Simulation summary

Task: estimate the r²SCAN+U result for Co4Li7O11 (P1, no. 1).
Answer: theoretical band gap 1.1 eV

Q: What does r2SCAN give for Cr3Sr2As2O2 (I4/mmm, no. 139)?
A: The theoretical band gap is 0.0 eV.

Q: What does r²SCAN+rVV10 give for KBiFe2O5 (Cmc21)?
A: The theoretical band gap is 2.6 eV.
As measured, KBiFe2O5 (phase not stated) has a band gap of 1.6 eV.

Task: estimate the r2SCAN result for FeY5Sb3 (P63/mcm, no. 193).
Answer: theoretical band gap 0.0 eV

Q: What does r²SCAN+U give for YNiMn2O6 (Pc)?
A: The theoretical band gap is 0.0 eV.

Q: What does r2SCAN give for GaCdAgSe3 (C2221, no. 20)?
A: The theoretical band gap is 0.8 eV.

Q: What does DD-r²SCANH with spin-orbit coupling give for Bi3O4F (P2/c, no. 13)?
A: The theoretical band gap is 4.0 eV.

Task: estimate the r²SCAN+U result for VCr2F6 (P21/c, no. 14).
Answer: theoretical band gap 1.9 eV

Q: What does HSEsol give for AgI (silver iodide) (Cm, no. 8)?
A: The theoretical band gap is 1.4 eV.
Experiment gives AgI (phase not stated) a band gap of 2.7 eV (298 K).

Q: What does r²SCAN+rVV10 give for AlVO4 (aluminum vanadate) (I41md, no. 109)?
A: The theoretical band gap is 1.0 eV.

Task: estimate the DD-RSH-CAM result for olivine-type Mg2SiS4 (Pnma, no. 62).
Answer: theoretical band gap 4.8 eV

Q: What does HSE06 give for AlCdLiP2 (P-4m2, no. 115)?
A: The theoretical band gap is 1.7 eV.